Simulation summary

crystal; case; method; remark; result
amorphous HfO₂ surface at a coverage of 6.7 OH per nm²; "surface Hf atom (bonded to 7 O, and to Cl of the adsorbate; 3.6 Å below the adsorbate-free surface's top heavy atom) beside intact adsorbed WCl6, surface coverage 0.84 nm⁻²"; r2SCAN ΔSCF on r2SCAN+rVV10 geometries; "its lab check passed, but had no case like this; one small patch, and a learned potential made the glass; its calibration, in a metal, may not carry over; at best metastable, as a reacted form is lower; a bond of the surface opens; less sure for a transition metal in a compound"; core-level Hf 4f7/2 binding energy (from the vacuum level of the adsorbate-free surface, calibrated to one measured line) 20.96 eV
OH/H-terminated Ge(100)-(2×1) (one of each per dimer, all OH on the same side of the dimer row); "Hf atom (in C8H25HfN4; bonded to 4 N, and to 2 O of the surface) of reacted Hf(NMe2)4 (turned into C8H26HfN4O (with H2O from the slab, on Ge and O)), surface coverage 0.78 nm⁻²"; HSE06 ΔSCF on r2SCAN+rVV10 geometries; "its lab check passed, but had no case like this; its calibration, in a metal, may not carry over; other products may be lower; less sure for a transition metal in a compound"; core-level Hf 4f7/2 binding energy (from the vacuum level of the adsorbate-free surface, calibrated to one measured line) 19.96 eV
clean Si₀.₅Ge₀.₅(100)-p(2×2) with buckled dimers; Hf atom (bonded to 4 N, and to 2 Ge of the surface) of intact adsorbed Hf(NMe2)4, surface coverage 0.82 nm⁻²; r2SCAN ΔSCF on r2SCAN+rVV10 geometries; "its lab check passed, but had no case like this; one random arrangement of the alloy; its calibration, in a metal, may not carry over; a bond of the surface opens; less sure, as electrons probably drifted into a level that the hole pulls down; less sure for a transition metal in a compound"; core-level Hf 4f7/2 binding energy (from the vacuum level of the adsorbate-free surface, calibrated to one measured line) 20.85 eV
Ru(0001), with a quarter layer of O in hcp hollows (2×2); Hf atom (bonded to 4 N, and to O of the surface) of intact adsorbed Hf(NEt2)4, coverage 0.57 per nm²; PBEsol ΔSCF on r2SCAN+rVV10 geometries; "its lab check passed, but had no case like this; its calibration, in a metal, may not carry over; less sure for a transition metal in a compound"; core-level Hf 4f7/2 binding energy (from the Fermi level, calibrated to one measured line) 14.98 eV
pristine Cu₂O(111); Hf atom (bonded to 3 N and 5 C, and to O of the surface) of intact adsorbed HfCp(NMe2)3, surface coverage 0.81 nm⁻²; HSE06 ΔSCF on r2SCAN+rVV10 geometries; "its lab check passed, but had no case like this; another termination may be more stable; the surface is metastable, as it has a lower form; partly dissociated, with a bond stretched by over 18%; its calibration, in a metal, may not carry over; less sure, as electrons probably drifted into a level that the hole pulls down; less sure for a transition metal in a compound"; core-level Hf 4f7/2 binding energy (from the vacuum level of the adsorbate-free surface, calibrated to one measured line) 21.33 eV
hydroxylated m-ZrO₂(001) at a bridging OH coverage of 7.5 nm⁻²; "Hf atom (in C8H26HfN4; bonded to 4 N, and to 2 O of the surface) of reacted Hf(NMe2)4 (turned into C8H26HfN4 (with H2 from the slab, on O)), surface coverage 0.93 nm⁻²"; r2SCAN ΔSCF on r2SCAN+rVV10 geometries; "its lab check passed, but had no case like this; its calibration, in a metal, may not carry over; other products may be lower; less sure for a transition metal in a compound"; core-level Hf 4f7/2 binding energy (from the vacuum level of the adsorbate-free surface, calibrated to one measured line) 20.86 eV
uncovered (0001) face of cobalt; Hf atom (bonded to 10 C and 2 Cl, and to 2 Co of the surface) of intact adsorbed HfCp2Cl2, surface coverage 1.19 nm⁻²; PBEsol ΔSCF on r2SCAN+rVV10 geometries; "its lab check passed, but had no case like this; its calibration, in a metal, may not carry over; less sure for a transition metal in a compound"; core-level Hf 4f7/2 binding energy (from the Fermi level, calibrated to one measured line) 16.18 eV
α-cristobalite SiO₂(101) with 4.9 Q³ silanols/nm²; "Hf atom (in C4H11HfO2; bonded to H and 2 O, and to 2 O of the surface) of the adsorbed product of the step O-Hf(OEt)3* → O-HfH(OEt)2* + MeCH=O (earlier: Hf(OEt)4 monomer binds at O-H and loses OEt as EtOH), surface coverage 0.61 nm⁻²"; PBEsol ΔSCF on r2SCAN+rVV10 geometries; "its lab check passed, but had no case like this; its calibration, in a metal, may not carry over; the product may have lower forms; less sure for a transition metal in a compound"; core-level Hf 4f7/2 binding energy (from the vacuum level of the adsorbate-free surface, calibrated to one measured line) 21.53 eV
pristine AlN(10-10); Hf atom (bonded to 4 N, and to 2 N of the surface) of intact adsorbed Hf(NMe2)4, surface coverage 0.59 nm⁻²; PBEsol ΔSCF on r2SCAN+rVV10 geometries; "its lab check passed, but had no case like this; partly dissociated, with a bond stretched by over 18%; its calibration, in a metal, may not carry over; less sure for a transition metal in a compound"; core-level Hf 4f7/2 binding energy (from the vacuum level of the adsorbate-free surface, calibrated to one measured line) 21.17 eV
Mo(110), with half a layer of O in threefold hollows (2×1); "Hf atom (in C13H17HfO; bonded to O and 10 C, and to O of the surface) of reacted Hf(MeCp)2Me(OMe) (split into C13H17HfO (on Mo and O) and CH3 (on Mo)), coverage 0.55 per nm²"; r2SCAN ΔSCF on r2SCAN+rVV10 geometries; "its lab check passed, but had no case like this; its calibration, in a metal, may not carry over; other products may be lower; less sure for a transition metal in a compound"; core-level Hf 4f7/2 binding energy (from the Fermi level, calibrated to one measured line) 16.22 eV